Calculated properties

[PET-OMat-S (machine-learned potential)] orthorhombic Y2Cr2In in Cmmm, No. 65 (remark: doubtful: it relaxed to a cell whose proportions differ from the given one's by over 8%): elastic Debye temperature = 247.2 K
[SevenNet-l3i5 (machine-learned potential)] Li2MnCl4 in Cmmm: elastic Debye temperature = 286.6 K